Ba3Ru2O7 (space group I4/mmm, No. 139) by MACE-MPA-0 (machine-learned potential) → Voigt–Reuss–Hill shear modulus 46.89 GPa, Hill-averaged Young's modulus 123.4 GPa, C11 157.3 GPa, C12 79.92 GPa, C13 87.07 GPa, C33 186.7 GPa
Ta7Rh6 (space group R-3m) by PET-MAD-S 1.6 (machine-learned potential) → Voigt–Reuss–Hill shear modulus 112.0 GPa, Hill-averaged Young's modulus 291.3 GPa, C11 428.2 GPa, C12 171.7 GPa, C13 144.2 GPa, C33 412.8 GPa
Ni3Al2AgCu9 (space group Cm, No. 8) by EAM (force field) → Voigt–Reuss–Hill shear modulus 26.95 GPa, Hill-averaged Young's modulus 74.22 GPa, highest Γ-point phonon frequency of the simulation cell 326.6 cm^-1, ΔE_mix vs. R3m NiAgCu3 and R3m NiAlCu3 1.439 meV atom⁻¹, Poisson's ratio (Hill) 0.377, longitudinal acoustic velocity (polycrystalline average) 4.161 km/s
GaAl3P3Bi (space group R3m, No. 160) by GFN1-xTB (tight binding) → Voigt–Reuss–Hill shear modulus 25.07 GPa, Hill-averaged Young's modulus 65.62 GPa, C11 94.02 GPa, C12 43.65 GPa, C13 34.18 GPa, C33 102.4 GPa
Fe4Co7Pt3 (space group P4mm, No. 99) by PET-OMat-S (machine-learned potential) → Voigt–Reuss–Hill shear modulus 78.58 GPa, Hill-averaged Young's modulus 206.3 GPa, C11 261.2 GPa, C12 124.0 GPa, C13 163.5 GPa, C33 225.6 GPa
Ag2FeSnSeS3 (space group Pmn21, No. 31) by PET-OMat-S (machine-learned potential) (remark: not the ground state) → Voigt–Reuss–Hill shear modulus 15.12 GPa, Hill-averaged Young's modulus 41.37 GPa, highest Γ-point phonon frequency of the simulation cell 301.9 cm^-1, ΔE_mix vs. Pmn21 Ag2FeSnSe4 and Pmn21 Ag2FeSnS4 4.618 meV atom⁻¹, Poisson's ratio (Hill) 0.368, longitudinal acoustic velocity (polycrystalline average) 3.848 km/s
Tl2O6BrCl (space group R3m, No. 160) by MACE-MPA-0 (machine-learned potential) (remark: doubtful: it relaxed to a cell whose proportions differ from the given one's by over 8%) → Voigt–Reuss–Hill shear modulus 7.16 GPa, Hill-averaged Young's modulus 18.93 GPa, C11 41.30 GPa, C12 21.05 GPa, C13 13.37 GPa, C33 14.07 GPa
Ti2W2CrMoCo10 (space group Imm2, No. 44) by SevenNet-l3i5 (machine-learned potential) → Voigt–Reuss–Hill shear modulus 48.23 GPa, Hill-averaged Young's modulus 135.0 GPa, highest Γ-point phonon frequency of the simulation cell 287.3 cm^-1, ΔE_mix vs. Amm2 TiWMoCo5 and Amm2 TiWCrCo5 1.184 meV atom⁻¹, Poisson's ratio (Hill) 0.399, longitudinal acoustic velocity (polycrystalline average) 5.267 km/s
In6AlAs6Sb (space group R3m, No. 160) by SevenNet-l3i5 (machine-learned potential) → Voigt–Reuss–Hill shear modulus 20.61 GPa, Hill-averaged Young's modulus 54.18 GPa, C11 78.12 GPa, C12 35.19 GPa, C13 31.65 GPa, C33 84.55 GPa
MgHgS2 (space group Cm) by PET-OMAD-S (machine-learned potential) → Voigt–Reuss–Hill shear modulus 20.26 GPa, Hill-averaged Young's modulus 53.96 GPa, Poisson's ratio (Hill) 0.332, longitudinal acoustic velocity (polycrystalline average) 3.804 km/s, transverse elastic wave velocity in the polycrystal 1.909 km/s, elastic-constant Debye temperature TD 229.0 K
Mg5CdY8Ag2 (space group I4/mmm, No. 139) by PET-MAD-S 1.6 (machine-learned potential) → Voigt–Reuss–Hill shear modulus 23.96 GPa, Hill-averaged Young's modulus 61.47 GPa, highest Γ-point phonon frequency of the simulation cell 232.9 cm^-1, ΔE_mix vs. P4/mmm Mg3Y4Ag and P4/mmm Cd3Y4Ag 0.460 meV atom⁻¹, Poisson's ratio (Hill) 0.283, longitudinal acoustic velocity (polycrystalline average) 4.166 km/s
InGa3P3Sb (space group Pm) by GAM → Voigt–Reuss–Hill shear modulus 38.87 GPa, Hill-averaged Young's modulus 95.05 GPa, Poisson's ratio (Hill) 0.223, Vickers hardness HV from an empirical formula 5.869 GPa, longitudinal acoustic velocity (polycrystalline average) 4.911 km/s, transverse elastic wave velocity in the polycrystal 2.933 km/s